the Ir4CuGa3(100) surface in I4/mmm (4.2 Å film) was studied in HISS (remark: doubtful: it includes the strain energy of another functional's geometry), where its surface energy equals 2.31 J/m2.